Calculations on a neutral Ag vacancy in MgAg in R-3m (32-atom cell, Mg-rich) with PET-OMAD-S (machine-learned potential) yield a ΔE_f of 0.71 eV. With DFT-PBEsol, we obtain for a neutral O vacancy (3-fold site) in LiBO2 in P21/c (32-atom cell, from the pure elements) a ΔE_f of 6.08 eV.